Simulation summary

When an In atom (bonded to 6 O; 2.51 Å from the defect) at interstitial H (charge -1; as a hydroxyl; nearest metals In at 2.5 Å, In at 2.5 Å, In at 2.6 Å, Zn at 2.9 Å and Ga at 3.1 Å) in non-crystalline InGaZnO4 is calculated with r²SCAN (remark: such values missed their lab check, which had only other elements; a learned potential made the glass; metals trap two of the electrons, and in HSE06 such forms are almost never as stable as charge +1; includes a lasting rearrangement of the glass), the ¹¹⁵In NMR quadrupolar coupling parameter C_Q is 136 MHz and the η (EFG) is 0.73.